[ωB97M-V/SMD//B3LYP-D4 with no outer waters] [Ba(C₄H₄O₆)(H₂O)₆] (solvent: water), distorted tricapped trigonal prismatic, singlet, ligand bound by 2 alcohol OH and 1 carboxyl O, protonated at coordinated alcohol O ×2; ligand, in any protonation state: L-tartrate: Wiberg bond order from Ba to the ligand's carboxyl O = 0.05, Wiberg bond order from Ba to the ligand's alcohol OH = 0.03, lowest Wiberg bond order from Ba to water = 0.03, highest Wiberg bond order from Ba to water = 0.04